With HSE06, we obtain for the La_Hf-La_Hf associate in hafnon (HfSiO4) (charge -1, spin 1/2, about C2h symmetry, nucleus: O with 1 Si at 1.62 Å and 2 Hf at 2.06 to 2.33 Å, 6.27 Å from the atom with the most spin, mean of 2 alike) a ¹⁷O principal hyperfine coupling constant (smallest in magnitude) of 0.48 MHz, a ¹⁷O A-tensor eigenvalue of intermediate magnitude of 0.57 MHz, a largest-magnitude principal value of the ¹⁷O hyperfine tensor of -9.47 MHz and a core contribution to the ¹⁷O Fermi contact term of 2.79 MHz. Calculations on the Ti_Hf-Al_Hf associate in Hf1 O4 Zr1 (space group Pc, no. 7) (polar orthorhombic phase, Hf and Zr in alternate (001) planes, charge 0, spin 1/2, about C1 symmetry, nucleus: O with 1 Al at 2.02 Å, 1 Hf at 2.05 Å, 1 Zr at 2.19 Å and 1 O at 2.26 Å, 2.26 Å from the atom with the most spin) with HSE06 (remark: a lower, rearranged state exists) yield a ¹⁷O principal hyperfine coupling constant (smallest in magnitude) of -20.7 MHz, a ¹⁷O A-tensor eigenvalue of intermediate magnitude of -21.6 MHz, a largest-magnitude principal value of the ¹⁷O hyperfine tensor of -135 MHz and a core contribution to the ¹⁷O Fermi contact term of 32.3 MHz. With HSE06, we obtain for the Cu_i-Ba_Hf associate in monoclinic HfO2 (charge 0, spin 1/2, about C1 symmetry, nucleus: O with 1 Cu at 1.93 Å and 3 Hf at 2.11 to 2.22 Å, 1.93 Å from the atom with the most spin) a ¹⁷O principal hyperfine coupling constant (smallest in magnitude) of -23.8 MHz, a ¹⁷O A-tensor eigenvalue of intermediate magnitude of -24.0 MHz, a largest-magnitude principal value of the ¹⁷O hyperfine tensor of -74.0 MHz and a core contribution to the ¹⁷O Fermi contact term of 13.3 MHz. With HSE06, we obtain for Al on Ga's site next to Ca on Ga's site in beta-Ga2O3 (space group C2/m) (charge 0, spin 1/2, on the Ga site with 6 O at a mean 2.00 Å and the Ga site with 6 O at a mean 2.00 Å, about C1 symmetry, nucleus: O with 2 Ga at 1.87 to 1.88 Å and 1 Al at 1.90 Å, 2.6 Å from the atom with the most spin) a ¹⁷O principal hyperfine coupling constant (smallest in magnitude) of -2.45 MHz, a ¹⁷O A-tensor eigenvalue of intermediate magnitude of -2.79 MHz, a largest-magnitude principal value of the ¹⁷O hyperfine tensor of -41.7 MHz and a core contribution to the ¹⁷O Fermi contact term of 10.8 MHz. With HSE06, we obtain for the N_O-N_O associate in C-type Y2O3 (charge +1, spin 1/2, about C2 symmetry, nucleus: O with 4 Y at 2.23 to 2.34 Å, 4.63 Å from the atom with the most spin, mean of 4 alike) a ¹⁷O principal hyperfine coupling constant (smallest in magnitude) of -1.67 MHz, a ¹⁷O A-tensor eigenvalue of intermediate magnitude of -1.73 MHz, a largest-magnitude principal value of the ¹⁷O hyperfine tensor of -3.89 MHz and a core contribution to the ¹⁷O Fermi contact term of 0.54 MHz. With HSE06, we obtain for the Si_Ge-Al_Ge associate in hexagonal GeO2 (charge 0, spin 1/2, about C1 symmetry, nucleus: O with 1 Ge at 1.82 Å and 1 Al at 1.87 Å, with the most spin) (remark: HSE06, which gave the structure, may spread the hole too far) a ¹⁷O principal hyperfine coupling constant (smallest in magnitude) of 73.7 MHz, a ¹⁷O A-tensor eigenvalue of intermediate magnitude of 76.2 MHz, a largest-magnitude principal value of the ¹⁷O hyperfine tensor of -291 MHz and a core contribution to the ¹⁷O Fermi contact term of 103 MHz. With HSE06, we obtain for the H_i-Li_Mg associate in Mg1 O1 (charge -1, spin 1/2, about C3v symmetry, nucleus: O with 1 H at 1.90 Å and 5 Mg at 1.98 to 2.14 Å, 1.9 Å from the atom with the most spin, mean of 3 alike) (remark: this charge is never the stable one) a ¹⁷O principal hyperfine coupling constant (smallest in magnitude) of -87.2 MHz, a ¹⁷O A-tensor eigenvalue of intermediate magnitude of -87.3 MHz, a largest-magnitude principal value of the ¹⁷O hyperfine tensor of -152 MHz and a core contribution to the ¹⁷O Fermi contact term of 16.7 MHz. With HSE06, we obtain for Co_Al in α-Al2O3 (space group R-3c, no. 167) (charge +1, spin 1/2, about C3 symmetry, nucleus: O with 4 Al at 1.83 to 1.98 Å, 3.79 Å from the atom with the most spin, mean of 3 alike) a ¹⁷O principal hyperfine coupling constant (smallest in magnitude) of -0.23 MHz, a ¹⁷O A-tensor eigenvalue of intermediate magnitude of -0.39 MHz, a largest-magnitude principal value of the ¹⁷O hyperfine tensor of -1.58 MHz and a core contribution to the ¹⁷O Fermi contact term of 0.13 MHz.